Relaxed structures from a DFT study of a Ge vacancy near the interface of Al2O3 on Ge(001)

They can include metastable forms and reference structures, such as a clean host or a free molecule. Learned potentials proposed many of the starting structures, and made any amorphous part.

A periodic cell (Al52Ge95H4O90, charge +1, net moment 1 μB), relaxed in r2SCAN:
241
Lattice="11.3521 0 0 0 11.3521 0 0.9681 0.4424 29.8057" pbc="T T T"
O 8.529 8.746 0.103
Ge 2.076 1.952 0.546
Ge 4.402 4.224 0.492
Ge 5.038 10.548 0.458
Ge 7.489 1.414 0.701
Ge 10.608 4.857 0.757
Ge 1.086 6.524 0.826
Ge 7.474 7.439 0.84
Ge 9.885 9.702 0.889
Ge 3.364 0.301 1.911
Ge 5.984 2.927 1.935
Ge 0.321 3.029 1.962
Ge 3.093 5.726 1.992
Ge 5.867 8.789 2.031
Ge 8.865 5.851 2.116
Ge 0.265 8.472 2.081
Ge 8.782 0.06 2.223
Ge 1.774 10.113 3.246
Ge 10.302 1.541 3.418
Ge 7.356 4.404 3.374
Ge 4.481 7.251 3.364
Ge 4.645 1.581 3.517
Ge 1.776 4.298 3.52
Ge 10.212 7.236 3.63
Ge 7.361 10.003 3.608
Ge 0.388 0.121 4.82
Ge 8.816 2.975 4.796
Ge 5.955 5.844 4.796
Ge 3.098 8.683 4.804
Ge 0.326 5.767 4.908
Ge 5.965 0.13 4.967
Ge 3.182 2.903 4.959
Ge 8.843 8.646 5.035
Ge 7.435 1.56 6.281
Ge 4.585 4.409 6.263
Ge 10.231 4.365 6.262
Ge 7.373 7.198 6.303
Ge 1.716 7.271 6.298
Ge 4.477 10.053 6.328
Ge 1.745 1.463 6.373
Ge 10.343 10.104 6.35
Ge 8.859 0.163 7.709
Ge 0.291 2.961 7.686
Ge 5.996 2.979 7.677
Ge 3.159 5.821 7.665
Ge 8.826 5.789 7.681
Ge 5.963 8.647 7.683
Ge 0.418 8.703 7.869
Ge 3.048 11.344 7.927
Ge 4.568 1.538 9.105
Ge 10.265 1.56 9.12
Ge 1.725 4.4 9.088
Ge 7.423 4.379 9.083
Ge 10.234 7.229 9.118
Ge 4.533 7.26 9.071
Ge 7.4 10.075 9.092
Ge 2.97 8.795 10.236
Ge 0.477 11.407 10.296
Ge 6.015 0.162 10.541
Ge 3.12 2.944 10.508
Ge 8.819 2.975 10.549
Ge 5.996 5.838 10.466
Ge 11.664 5.819 10.536
Ge 8.814 8.664 10.53
Ge 4.58 4.408 11.805
Ge 4.446 10.07 11.772
Ge 10.323 10.161 11.78
Ge 1.687 1.479 11.913
Ge 10.268 4.355 11.935
Ge 7.361 7.23 11.928
Ge 1.724 7.355 11.862
Ge 7.445 1.568 11.995
Ge 3.187 5.829 13.196
Ge 5.837 8.674 13.25
Ge 5.941 3.048 13.309
Ge 8.843 5.799 13.313
Ge 11.632 8.788 13.305
Ge 11.566 2.858 13.418
Ge 3.142 11.438 13.356
Ge 8.999 11.542 13.372
Ge 7.37 10.104 14.514
Ge 1.815 4.338 14.577
Ge 4.646 1.491 14.707
Ge 7.461 4.347 14.746
Ge 4.464 7.23 14.726
Ge 10.207 7.334 14.654
Ge 1.643 10.161 14.879
Ge 10.163 1.64 15.09
Ge 11.765 5.886 15.797
Ge 6.457 0.472 15.942
Ge 6.261 6.078 15.972
Ge 8.545 8.593 15.995
Ge 3.107 2.814 16.079
Ge 2.756 8.365 16.148
Ge 7.847 2.505 16.395
Ge 0.581 0.451 16.554
O 7.467 7.254 16.635
O 1.491 7.053 16.807
H 11.038 5.176 16.953
O 1.76 1.935 17.059
O 9.061 9.533 17.344
H 5.968 11.457 17.331
O 6.347 3.139 17.36
O 3.565 9.129 17.455
O 3.576 3.567 17.622
O 5.777 5.858 17.699
O 8.678 2.32 18.036
O 11.705 11.013 18.067
O 6.451 9.147 18.18
Al 5.224 4.24 18.389
Al 1.823 3.156 18.561
Al 0.979 6.756 18.579
Al 6.577 7.353 18.554
Al 4.759 9.173 18.685
O 1.674 5.087 18.795
Al 7.025 2.4 18.986
O 11.391 3.058 18.964
Al 8.337 9.372 18.968
O 5.767 1.249 19.183
O 1.26 8.332 19.16
O 10.737 6.206 19.316
O 8.128 7.576 19.37
Al 11.688 9.784 19.37
Al 9.852 2.213 19.53
O 5.039 7.673 19.573
O 6.576 3.947 19.709
O 4.346 4.784 19.818
O 10.051 9.161 19.802
O 4.434 10.388 19.922
Al 11.179 4.577 20.025
O 7.69 10.646 20.036
O 2.477 3.007 20.211
Al 6.004 11.28 20.21
O 8.091 1.886 20.341
Al 2.69 4.925 20.33
Al 9.772 7.435 20.319
O 10.243 0.687 20.542
O 9.75 3.732 20.672
O 1.339 10.694 20.687
Al 5.605 4.421 21.131
O 2.938 6.574 21.08
Al 3.077 10.471 21.09
O 1.041 4.965 21.272
Al 4.511 7.494 21.269
Al 8.521 11.652 21.348
Al 11.597 0.434 21.649
Al 8.399 3.11 21.612
O 5.64 6.119 21.692
O 11.151 7.38 21.71
O 8.76 6.971 21.807
Al 2.703 2.385 21.864
Al 1.379 6.611 21.926
O 3.432 0.649 22.012
O 3.495 8.986 22.005
O 6.251 11.526 21.98
O 4.548 3.294 22.053
O 6.225 8.504 22.109
O 0.945 1.891 22.313
O 7.244 4.199 22.333
Al 7.059 6.971 22.283
O 8.804 1.658 22.57
O 8.481 10.326 22.675
Al 4.894 0.599 23.058
Al 10.023 7.095 23.052
Al 6.744 9.855 23.118
O 11.252 10.877 23.152
O 2.556 3.246 23.489
O 1.7 6.701 23.588
Al 4.279 3.455 23.806
Al 3.838 9.059 23.763
O 5.097 10.373 23.862
Al 0.879 2.685 24.046
O 7.384 6.429 23.952
Al 9.739 10.237 23.973
Al 7.1 4.572 24.099
O 10.371 5.776 24.228
O 9.987 8.445 24.18
O 4.814 1.825 24.312
Al 8.852 1.822 24.285
O 10.28 2.884 24.43
O 4.427 7.592 24.391
O 5.292 4.764 24.521
O 7.362 2.748 24.579
O 2.572 10.002 24.647
Al 1.031 10.896 24.555
Al 12.118 5.914 24.728
O 7.123 9.107 24.843
O 1.303 1.219 25.044
O 9.011 11.556 25.001
O 0.86 4.228 25.188
Al 9.925 4.391 25.398
Al 4.894 6.331 25.441
Al 7.635 7.454 25.376
O 11.208 10.053 25.591
O 8.145 4.703 25.676
Al 10.714 8.244 25.946
Al 5.158 1.464 26.057
O 12.012 6.964 26.151
O 6.562 11.723 26.189
Al 7.291 3.232 26.338
Al 6.407 9.964 26.282
O 9.038 7.626 26.416
Al 3.229 10.129 26.374
O 3.708 0.564 26.459
O 6.334 6.871 26.479
Al 2.106 1.425 26.739
O 2.757 3.077 26.657
O 3.766 5.863 26.724
Al 8.38 11.668 26.741
O 5.637 2.978 26.825
O 8.49 2.137 26.942
Al 0.905 3.825 26.965
O 2.744 8.493 26.986
O 4.866 9.589 26.975
O 10.441 4.04 27.058
O 1.683 10.962 27.239
Al 2.141 6.813 27.281
O 7.902 9.95 27.336
Al 11.254 10.561 27.443
O 11.93 2.149 27.489
Al 3.469 4.324 27.61
O 9.972 11.73 27.584
O 10.703 8.895 27.668
Al 10.133 2.26 27.773
O 1.776 5.066 27.879
Al 8.972 8.654 27.946
Al 6.393 6.815 28.288
Al 3.881 8.606 28.446
O 6.253 5.179 28.895
O 8.001 7.453 28.917
H 5.578 10.469 28.918
O 2.598 1.357 29.027
O 2.56 7.299 28.992
Al 2.127 11.036 29.006
O 5.248 7.779 29.086
H 10.988 5.005 29.196
O 11.761 10.79 29.32
O 3.964 3.761 29.382
O 9.624 2.576 29.453
O 3.289 9.912 29.47
O 7.327 0.728 29.7

A periodic cell (Al52Ge95H4O90, charge +1, net moment 1 μB), relaxed in r2SCAN:
241
Lattice="11.3521 0 0 0 11.3521 0 0.9681 0.4424 29.8057" pbc="T T T"
O 8.533 8.744 0.106
Ge 2.078 1.951 0.544
Ge 4.407 4.224 0.486
Ge 5.042 10.543 0.466
Ge 7.5 1.411 0.708
Ge 10.609 4.853 0.766
Ge 1.089 6.525 0.827
Ge 7.475 7.439 0.842
Ge 9.887 9.701 0.889
Ge 3.362 0.296 1.918
Ge 5.987 2.93 1.955
Ge 0.331 3.03 1.976
Ge 3.094 5.727 2.01
Ge 5.873 8.793 2.048
Ge 8.87 5.853 2.126
Ge 0.277 8.477 2.099
Ge 8.793 0.057 2.253
Ge 1.781 10.115 3.267
Ge 10.322 1.534 3.436
Ge 7.362 4.407 3.382
Ge 4.482 7.258 3.375
Ge 4.646 1.578 3.52
Ge 1.781 4.298 3.534
Ge 10.212 7.244 3.636
Ge 7.365 10.003 3.628
Ge 8.828 2.975 4.806
Ge 5.956 5.851 4.806
Ge 3.096 8.685 4.846
Ge 0.403 0.115 4.868
Ge 0.34 5.781 4.928
Ge 5.951 0.127 4.995
Ge 3.177 2.895 4.981
Ge 8.865 8.659 5.069
Ge 7.442 1.561 6.279
Ge 4.591 4.409 6.259
Ge 10.236 4.371 6.262
Ge 7.375 7.204 6.304
Ge 1.68 7.301 6.339
Ge 1.795 1.43 6.424
Ge 4.449 10.085 6.373
Ge 10.391 10.069 6.41
Ge 8.869 0.157 7.708
Ge 0.307 2.961 7.678
Ge 6.009 2.99 7.682
Ge 3.153 5.823 7.656
Ge 8.826 5.789 7.688
Ge 5.962 8.659 7.681
Ge 0.529 8.771 8.056
Ge 2.988 11.273 8.098
Ge 4.577 1.542 9.064
Ge 10.261 1.577 9.107
Ge 1.73 4.403 9.088
Ge 7.42 4.391 9.083
Ge 10.241 7.232 9.077
Ge 4.53 7.263 9.056
Ge 7.402 10.078 9.093
Ge 2.93 8.821 10.147
Ge 0.492 11.414 10.246
Ge 6.008 0.174 10.526
Ge 3.148 2.951 10.491
Ge 8.819 2.981 10.541
Ge 11.653 5.824 10.519
Ge 5.99 5.85 10.46
Ge 8.822 8.653 10.511
Ge 4.423 10.069 11.73
Ge 10.336 10.165 11.745
Ge 4.584 4.419 11.807
Ge 1.727 7.367 11.823
Ge 1.699 1.484 11.879
Ge 10.272 4.36 11.923
Ge 7.359 7.241 11.918
Ge 7.442 1.57 11.979
Ge 3.18 5.845 13.18
Ge 5.822 8.682 13.226
Ge 5.949 3.048 13.303
Ge 8.851 5.813 13.298
Ge 11.631 8.789 13.278
Ge 3.145 11.449 13.334
Ge 8.989 11.527 13.337
Ge 11.59 2.867 13.388
Ge 7.367 10.098 14.499
Ge 1.818 4.349 14.571
Ge 10.211 7.344 14.646
Ge 4.644 1.495 14.7
Ge 7.482 4.349 14.729
Ge 4.466 7.234 14.714
Ge 1.648 10.159 14.848
Ge 10.2 1.608 15.028
Ge 11.763 5.892 15.79
Ge 6.449 0.456 15.932
Ge 6.272 6.078 15.972
Ge 8.547 8.598 15.989
Ge 3.11 2.824 16.074
Ge 2.754 8.366 16.152
Ge 7.81 2.501 16.408
Ge 0.602 0.452 16.566
O 7.469 7.258 16.637
O 1.487 7.059 16.809
H 11.035 5.184 16.947
O 1.76 1.94 17.061
O 9.056 9.54 17.341
H 5.967 11.443 17.323
O 6.336 3.14 17.361
O 3.553 9.138 17.46
O 3.575 3.572 17.623
O 5.778 5.86 17.698
O 8.67 2.314 18.032
O 11.714 11.013 18.072
O 6.444 9.15 18.18
Al 5.216 4.248 18.39
Al 1.82 3.162 18.561
Al 0.974 6.758 18.578
Al 6.575 7.358 18.553
Al 4.753 9.174 18.685
O 1.67 5.09 18.796
Al 7.019 2.4 18.993
O 11.387 3.06 18.963
Al 8.336 9.376 18.966
O 5.764 1.248 19.182
O 1.259 8.33 19.167
O 10.732 6.209 19.315
O 8.125 7.582 19.369
Al 11.689 9.783 19.377
Al 9.848 2.215 19.529
O 5.035 7.675 19.571
O 6.568 3.949 19.706
O 4.341 4.79 19.821
O 10.049 9.164 19.8
O 4.431 10.389 19.924
Al 11.175 4.58 20.024
O 7.689 10.649 20.035
O 2.474 3.011 20.211
Al 6.002 11.279 20.21
O 8.089 1.89 20.342
Al 2.685 4.93 20.332
Al 9.769 7.438 20.318
O 10.241 0.69 20.541
O 9.747 3.735 20.67
O 1.337 10.695 20.69
Al 5.602 4.425 21.132
O 2.935 6.577 21.082
Al 3.075 10.473 21.092
O 1.036 4.969 21.272
Al 4.508 7.496 21.269
Al 8.517 11.654 21.35
Al 8.399 3.112 21.615
Al 11.594 0.438 21.65
O 5.638 6.122 21.692
O 11.148 7.385 21.709
O 8.758 6.972 21.806
Al 2.702 2.388 21.864
Al 1.375 6.617 21.925
O 3.432 0.652 22.012
O 3.493 8.988 22.006
O 6.252 11.53 21.979
O 4.547 3.296 22.053
O 6.225 8.508 22.108
O 0.944 1.895 22.314
O 7.242 4.201 22.332
Al 7.057 6.974 22.283
O 8.805 1.66 22.571
O 8.48 10.328 22.676
Al 4.895 0.602 23.057
Al 10.02 7.098 23.051
Al 6.744 9.857 23.119
O 11.251 10.881 23.153
O 2.555 3.249 23.489
O 1.696 6.705 23.588
Al 4.278 3.457 23.807
Al 3.837 9.062 23.763
O 5.097 10.376 23.86
Al 0.879 2.688 24.047
O 7.384 6.432 23.951
Al 9.74 10.24 23.975
Al 7.099 4.575 24.099
O 10.369 5.778 24.228
O 9.985 8.446 24.18
O 4.814 1.827 24.312
Al 8.852 1.824 24.285
O 10.279 2.886 24.43
O 4.427 7.594 24.39
O 5.292 4.767 24.52
O 7.362 2.751 24.579
O 2.572 10.004 24.648
Al 1.03 10.899 24.556
Al 12.117 5.917 24.727
O 7.122 9.11 24.843
O 1.303 1.222 25.045
O 9.01 11.559 25.001
O 0.858 4.231 25.188
Al 9.925 4.394 25.398
Al 4.893 6.334 25.44
Al 7.635 7.456 25.376
O 11.205 10.056 25.59
O 8.144 4.706 25.676
Al 10.712 8.246 25.946
Al 5.157 1.466 26.057
O 12.011 6.966 26.151
O 6.562 11.725 26.189
Al 7.29 3.235 26.338
Al 6.407 9.966 26.283
O 9.037 7.628 26.417
Al 3.228 10.132 26.375
O 3.708 0.566 26.458
O 6.334 6.874 26.477
Al 2.107 1.427 26.743
O 2.756 3.081 26.656
O 3.765 5.865 26.723
Al 8.38 11.67 26.741
O 5.636 2.98 26.824
O 8.489 2.14 26.943
Al 0.904 3.828 26.965
O 2.742 8.495 26.986
O 4.866 9.59 26.972
O 10.44 4.042 27.058
O 1.682 10.964 27.239
Al 2.14 6.816 27.282
O 7.902 9.953 27.336
Al 11.254 10.563 27.443
O 11.929 2.152 27.489
Al 3.469 4.326 27.61
O 9.972 11.733 27.584
O 10.702 8.897 27.667
Al 10.133 2.263 27.771
O 1.777 5.069 27.879
Al 8.972 8.656 27.946
Al 6.394 6.818 28.286
Al 3.881 8.609 28.445
O 6.256 5.181 28.89
O 7.999 7.459 28.918
H 5.586 10.478 28.92
O 2.596 1.36 29.021
O 2.56 7.301 28.993
Al 2.127 11.038 29.007
O 5.247 7.78 29.084
H 10.994 4.998 29.204
O 11.759 10.792 29.321
O 3.97 3.761 29.378
O 9.627 2.574 29.454
O 3.291 9.916 29.466
O 7.341 0.722 29.718

A periodic cell (Al52Ge95H4O90, charge +2), relaxed in r2SCAN:
241
Lattice="11.3521 0 0 0 11.3521 0 0.9681 0.4424 29.8057" pbc="T T T"
O 8.538 8.745 0.114
Ge 5.036 10.536 0.45
Ge 2.083 1.949 0.536
Ge 4.414 4.217 0.47
Ge 7.51 1.403 0.7
Ge 10.603 4.844 0.742
Ge 1.084 6.517 0.812
Ge 7.477 7.438 0.834
Ge 9.89 9.7 0.881
Ge 3.361 0.289 1.916
Ge 5.991 2.928 1.967
Ge 0.332 3.031 1.966
Ge 3.097 5.725 2.011
Ge 5.868 8.79 2.038
Ge 8.874 5.848 2.116
Ge 0.292 8.477 2.105
Ge 8.801 0.051 2.27
Ge 1.789 10.114 3.264
Ge 10.334 1.535 3.432
Ge 7.371 4.407 3.378
Ge 4.485 7.254 3.366
Ge 4.645 1.57 3.512
Ge 1.782 4.296 3.525
Ge 10.212 7.244 3.622
Ge 7.357 9.997 3.617
Ge 8.837 2.976 4.808
Ge 5.959 5.849 4.806
Ge 3.101 8.679 4.849
Ge 0.41 0.11 4.873
Ge 0.343 5.781 4.932
Ge 5.952 0.127 5.002
Ge 3.176 2.892 4.986
Ge 8.867 8.656 5.069
Ge 7.449 1.562 6.275
Ge 4.592 4.409 6.254
Ge 10.242 4.369 6.264
Ge 7.377 7.202 6.302
Ge 1.68 7.303 6.335
Ge 1.802 1.42 6.432
Ge 4.459 10.078 6.369
Ge 10.392 10.064 6.405
Ge 8.872 0.156 7.707
Ge 0.311 2.956 7.682
Ge 6.014 2.991 7.681
Ge 3.154 5.823 7.658
Ge 8.831 5.789 7.688
Ge 5.969 8.656 7.682
Ge 0.535 8.776 8.059
Ge 3.01 11.262 8.097
Ge 4.585 1.542 9.062
Ge 10.26 1.577 9.113
Ge 1.733 4.401 9.085
Ge 7.421 4.396 9.085
Ge 10.244 7.236 9.072
Ge 4.534 7.264 9.058
Ge 7.406 10.079 9.09
Ge 2.946 8.83 10.148
Ge 0.484 11.41 10.248
Ge 6.015 0.175 10.525
Ge 3.156 2.952 10.487
Ge 8.82 2.985 10.539
Ge 11.658 5.828 10.512
Ge 5.992 5.852 10.463
Ge 8.822 8.652 10.508
Ge 4.431 10.072 11.735
Ge 10.334 10.167 11.745
Ge 4.587 4.42 11.81
Ge 1.73 7.373 11.815
Ge 1.704 1.478 11.866
Ge 10.275 4.366 11.915
Ge 7.362 7.242 11.918
Ge 7.441 1.576 11.976
Ge 3.182 5.849 13.178
Ge 5.827 8.679 13.235
Ge 5.951 3.047 13.307
Ge 8.861 5.819 13.298
Ge 11.628 8.786 13.273
Ge 3.149 11.457 13.335
Ge 8.973 11.523 13.334
Ge 11.605 2.882 13.374
Ge 7.364 10.095 14.512
Ge 1.822 4.355 14.575
Ge 4.645 1.498 14.707
Ge 7.5 4.345 14.721
Ge 4.468 7.231 14.714
Ge 10.218 7.347 14.651
Ge 1.649 10.155 14.834
Ge 10.239 1.586 14.985
Ge 11.763 5.891 15.797
Ge 6.435 0.442 15.946
Ge 6.287 6.074 15.982
Ge 8.554 8.599 15.995
Ge 3.111 2.829 16.078
Ge 2.748 8.361 16.164
Ge 7.774 2.497 16.428
Ge 0.617 0.457 16.58
O 7.481 7.255 16.633
O 1.487 7.058 16.814
H 11.034 5.18 16.949
O 1.757 1.943 17.061
O 9.056 9.546 17.344
H 5.95 11.455 17.343
O 6.319 3.143 17.361
O 3.55 9.145 17.459
O 3.569 3.579 17.625
O 5.782 5.863 17.701
O 8.659 2.314 18.029
O 11.713 11.017 18.076
O 6.439 9.146 18.174
Al 5.206 4.255 18.398
Al 1.814 3.17 18.569
Al 0.971 6.761 18.588
Al 6.568 7.361 18.57
Al 4.749 9.176 18.688
O 1.666 5.092 18.799
Al 7.011 2.402 19.006
O 11.38 3.063 18.961
Al 8.336 9.378 18.97
O 5.76 1.245 19.177
O 1.259 8.337 19.163
O 10.728 6.212 19.318
O 8.122 7.585 19.373
Al 11.686 9.784 19.386
Al 9.844 2.217 19.534
O 5.028 7.677 19.575
O 6.558 3.952 19.706
O 4.334 4.797 19.825
O 10.046 9.165 19.803
O 4.426 10.392 19.923
Al 11.169 4.584 20.028
O 7.683 10.651 20.035
O 2.469 3.015 20.214
Al 5.996 11.28 20.213
O 8.085 1.894 20.345
Al 2.679 4.932 20.34
Al 9.766 7.44 20.324
O 10.235 0.69 20.539
O 9.742 3.736 20.672
O 1.333 10.698 20.692
Al 5.597 4.427 21.138
O 2.929 6.581 21.086
Al 3.071 10.477 21.093
O 1.03 4.973 21.276
Al 4.503 7.499 21.274
Al 8.511 11.654 21.352
Al 8.398 3.114 21.62
Al 11.587 0.44 21.651
O 5.635 6.124 21.693
O 11.144 7.388 21.711
O 8.754 6.973 21.809
Al 2.696 2.388 21.866
Al 1.371 6.62 21.931
O 3.427 0.654 22.014
O 3.49 8.991 22.005
O 6.248 11.533 21.98
O 4.541 3.297 22.053
O 6.22 8.51 22.109
O 0.936 1.897 22.313
O 7.237 4.199 22.335
Al 7.053 6.976 22.286
O 8.802 1.66 22.572
O 8.475 10.33 22.678
Al 4.891 0.605 23.059
Al 10.017 7.098 23.054
Al 6.74 9.859 23.12
O 11.243 10.88 23.151
O 2.55 3.25 23.489
O 1.692 6.71 23.593
Al 4.272 3.46 23.806
Al 3.835 9.064 23.76
O 5.094 10.38 23.864
Al 0.873 2.688 24.046
O 7.379 6.431 23.953
Al 9.733 10.24 23.976
Al 7.096 4.574 24.102
O 10.366 5.779 24.233
O 9.981 8.447 24.183
O 4.809 1.831 24.313
Al 8.848 1.824 24.286
O 10.273 2.886 24.436
O 4.427 7.598 24.387
O 5.29 4.767 24.519
Al 1.027 10.895 24.549
O 7.358 2.749 24.588
O 2.568 10.001 24.647
Al 12.114 5.915 24.729
O 7.121 9.114 24.844
O 1.297 1.218 25.04
O 9.006 11.562 25.006
O 0.855 4.23 25.19
Al 9.922 4.395 25.403
Al 4.897 6.336 25.432
Al 7.635 7.46 25.372
O 11.204 10.055 25.589
O 8.141 4.705 25.682
Al 10.715 8.243 25.945
Al 5.149 1.471 26.056
O 12.012 6.961 26.158
O 6.556 11.732 26.197
Al 7.283 3.238 26.345
Al 6.403 9.972 26.279
O 9.036 7.627 26.415
Al 3.228 10.127 26.37
O 3.705 0.561 26.456
O 6.333 6.879 26.476
O 2.758 3.071 26.641
Al 2.103 1.421 26.727
O 3.773 5.861 26.717
Al 8.375 11.676 26.744
O 5.62 2.992 26.829
O 8.477 2.144 26.967
Al 0.912 3.824 26.964
O 2.748 8.49 26.986
O 4.867 9.591 26.982
O 10.443 4.039 27.064
O 1.681 10.959 27.239
Al 2.151 6.806 27.275
O 7.898 9.957 27.338
Al 11.251 10.564 27.432
O 11.934 2.148 27.489
Al 3.494 4.309 27.585
O 9.971 11.736 27.584
O 10.699 8.9 27.668
Al 10.136 2.263 27.766
O 1.795 5.057 27.88
Al 8.968 8.658 27.931
Al 6.394 6.822 28.28
Al 3.889 8.611 28.441
O 6.267 5.181 28.885
O 8 7.464 28.915
H 5.584 10.491 28.895
O 2.602 1.356 29.022
O 2.565 7.299 28.991
Al 2.131 11.035 29
O 5.248 7.775 29.091
H 10.985 4.992 29.181
O 11.761 10.794 29.323
O 3.986 3.749 29.373
O 9.642 2.569 29.463
O 3.293 9.913 29.472
O 7.345 0.715 29.727
